Computed values

Crystal & Symmetry & Case & Theory & Remark & Formation energy in the +1 charge state with the Fermi level at the valence band maximum [eV] & Formation energy in the 0 charge state with the Fermi level at the valence band maximum [eV] \\
\hline
BaSrZn$_2$O$_2$Se$_2$ & No. 156 & Ba-site La (La$_\text{Ba}$), in the growth that favours it most & r²SCAN with HSE06 band edges & further charges may be stable & -2.12 & 0.99 \\